HSE06 run on Ca4Cu4Sb3As [I4mm, tetragonal] finished: mean density of states in a window of roughly ±0.4 eV centred on EF = 0.046 states/eV per atom, energy relative to the composition-weighted average of CaCuAs and CaCuSb in their P4/nmm forms = 8.743 meV per atom